At the B3LYP-D4/C-PCM with 12 explicit outer waters level, [SeO3(OH)]⁻(aq) (tetrahedral geometry, singlet state) shows a d_avg(Se=O) of 1.644 angstrom, an average Se–OH bond length of 1.731 angstrom, a mean H-bond count with outer waters (solute as donor) of 1 and an average number of solute–outer water hydrogen bonds with the solute as acceptor of 6.7.